DFT results

| Formula | System | Method | Remark | Result |
|---|---|---|---|---|
| GaInS$_{3}$ quintuple layer of α-In$_{2}$Se$_{3}$ type (S-In-S-Ga-S from the top) | polar structure (tetrahedral metal below), homogeneous polarization reversal with the lattice held fixed | r2SCAN+rVV10 | not checked against measurements | ferroelectric switching barrier from the polar form 562.05 meV per 5-atom cell; barrier for switching back from the reversed form 4.50 meV per 5-atom cell |
| single-layer α-In$_{2}$Se$_{3}$-structured Al$_{2}$Se$_{2}$Te with atomic planes Se/Al/Se/Al/Te from the bottom up | polar structure (tetrahedral metal below), homogeneous polarization reversal with the lattice held fixed | DFT-LDA | not checked against measurements; the gap closes away from the polar form, so it's sensitive to the k-mesh | ferroelectric switching barrier from the polar form 162.03 meV per 5-atom cell; barrier for switching back from the reversed form 79.90 meV per 5-atom cell |
| monolayer α-In$_{2}$Se$_{3}$-type In$_{2}$SeTe$_{2}$ whose planes run Se, In, Te, In, Te from the bottom | polar structure (tetrahedral metal below), homogeneous polarization reversal with the lattice held fixed | HSE06 on r2SCAN+rVV10 geometries | not checked against measurements; not at this method's own saddle | ferroelectric switching barrier from the polar form 63.13 meV per 5-atom cell |
| AlInTe$_{3}$ quintuple layer of α-In$_{2}$Se$_{3}$ type (Te-In-Te-Al-Te from the top) | polar structure (tetrahedral metal below), homogeneous polarization reversal with the lattice held fixed | DFT-LDA | not checked against measurements; the gap closes away from the polar form, so it's sensitive to the k-mesh | ferroelectric switching barrier from the polar form 36.12 meV per 5-atom cell; barrier for switching back from the reversed form 101.79 meV per 5-atom cell |